Calculations on interstitial Ni in monoclinic HfO2 (P21/c) (in its lowest form at each charge) with HSE (remark: not checked against measurements) yield a trap level Et − Ev (0/+) of 4.58 eV, a ∂(ε(+1/0) − E_VBM)/∂P of -8 meV/GPa and a pressure coefficient of EC − ε(+1/0) of 9 meV/GPa. Calculations on a Hf–O defect pair (Hf_{In}–O_{i}) in Ga1 In1 O4 Zn1 (P2/m) (with its cations ordered, on the In site with 6 O neighbours at a mean 2.19 Å, net spin 1 μB at charge 0 and 0 μB at charge -1) with HSE (remark: one charge is never the lowest (negative U)) yield a trap level Et − Ev (−/0) of 2.31 eV and a trap depth Ec − Et (−/0) of 0.71 eV. With DD-RSH-CAM, we obtain for interstitial Ni in ceria (CeO2) (remark: a lower state may be missing; less sure for a partly filled d or f shell; r2SCAN misplaces the host's 4f levels; this method missed its lab check) a trap level Et − Ev (0/2+) of 3.68 eV and a trap depth Ec − Et (0/2+) of 1.46 eV. With DD-RSH-CAM, we obtain for an In substitutional on La in cubic La2O3 (Ia-3) (on the 8a site with 6 O neighbours at a mean 2.45 Å) (remark: r2SCAN misplaces the host's 4f levels; the carriers may be the host's own; a charge may not be stable; the host's gap may be too wide) a trap level Et − Ev (0/2+) of 1.74 eV and a trap depth Ec − Et (0/2+) of 4.47 eV. With HISS, we obtain for a W substitutional on Si in 3C-SiC (F-43m) (net spin 0 μB at charge +2 and 1 μB at charge +1) (remark: this method missed its lab check) a trap level Et − Ev (+/2+) of 1.24 eV and a trap depth Ec − Et (+/2+) of 1.51 eV. Calculations on an Au substitutional on Ti in rutile (TiO2) (net spin 1 μB at charge -2 and 0 μB at charge -3, in a metastable form at charge -2) with DD-r2SCAN (remark: depends on the cell's size; a lower state was found) yield a trap level Et − Ev (3−/2−) of 2.56 eV and a trap depth Ec − Et (3−/2−) of 0.91 eV. With r²SCAN, we obtain for a Be–C defect pair (Be_{B}–C_{N}) in B1 N1 (F-43m) (in its lowest form at each charge) (remark: not checked against measurements) a trap level Et − Ev (−/0) of 0.90 eV, a ∂(ε(0/-1) − E_VBM)/∂P of 0 meV/GPa and a pressure coefficient of EC − ε(0/-1) of 4 meV/GPa. With r2SCAN+rVV10 with HSE06 band edges, we obtain for Rh on Zn's site in ZnTe (F-43m) (remark: spin-orbit coupling matters here, and is left out; less sure for a partly filled d or f shell; a charge may not be stable) a trap level Et − Ev (2−/−) of 2.24 eV and a trap depth Ec − Et (2−/−) of 0.09 eV. With rev-vdW-DF2, we obtain for an adatom of W on free-standing monolayer WSe2 (2H) under 4% biaxial tension (remark: the adatom has sunk in, nearly as a split interstitial; the same atoms are lower as another defect; such values missed their lab check) a trap level Et − Ev (0/+) of -0.01 eV, a trap depth Ec − Et (0/+) of 1.10 eV and a position of the +1/0 defect transition level relative to E_vac of -5.43 eV. Calculations on an adatom of Co on free-standing monolayer 1T-HfS2 with r2SCAN+rVV10 (remark: a shallow level, mostly set by the cell's size; depends on the cell's size; such values missed their lab check) yield a trap level Et − Ev (0/+) of 1.29 eV, a trap depth Ec − Et (0/+) of 0.34 eV and a position of the +1/0 defect transition level relative to E_vac of -5.42 eV. Calculations on Sb on Zr's site in monoclinic ZrO2 (P21/c) (net spin 1 μB at charge 0 and 0 μB at charge -1) with HISS (remark: one charge is never the lowest (negative U); this method missed its lab check) yield a trap level Et − Ev (−/0) of 3.36 eV and a trap depth Ec − Et (−/0) of 2.78 eV. With HSE, we obtain for Ti on W's site in free-standing monolayer WS2 (2H) under 2% biaxial tension (remark: such values missed their lab check) a trap level Et − Ev (0/+) of -0.24 eV, a trap depth Ec − Et (0/+) of 2.11 eV, a position of the +1/0 defect transition level relative to E_vac of -6.26 eV, a trap level Et − Ev (−/0) of 0.77 eV, a trap depth Ec − Et (−/0) of 1.10 eV and a position of the 0/-1 defect transition level relative to E_vac of -5.25 eV. With HISS, we obtain for an Ir substitutional on Al in 2H-AlN (net spin 0 μB at charge +2 and 1 μB at charge +1) (remark: this method missed its lab check) a trap level Et − Ev (+/2+) of 1.88 eV and a trap depth Ec − Et (+/2+) of 4.74 eV. With r2SCAN with HSE06 band edges, we obtain for a Re substitutional on Al in CuAu-I GaAlAs2 (an ordered alloy) (remark: spin-orbit coupling matters here, and is left out; less sure for a partly filled d or f shell; a charge may not be stable) a trap level Et − Ev (+/2+) of 0.12 eV, a trap depth Ec − Et (+/2+) of 1.72 eV, a trap level Et − Ev (−/0) of 1.77 eV and a trap depth Ec − Et (−/0) of 0.08 eV. Calculations on interstitial Na in Al1 Ga1 Sb2 (P-4m2) (an ordered alloy) with DD-RSH-CAM + a hydrogenic model with r2SCAN's band mass (remark: a lower state may be missing; spin-orbit coupling matters here, and is left out; this method missed its lab check) yield a trap level Et − Ev (0/+) of 1.15 eV and a trap depth Ec − Et (0/+) of 0.01 eV. Calculations on a C–Ga defect pair (C_{Al}–Ga_{Al}) in α-Al2O3 (R-3c) (in its lowest form at each charge) with HSE (remark: not checked against measurements) yield a trap level Et − Ev (+/2+) of 0.65 eV, a ∂(ε(+2/+1) − E_VBM)/∂P of -9 meV/GPa and a pressure coefficient of EC − ε(+2/+1) of 60 meV/GPa.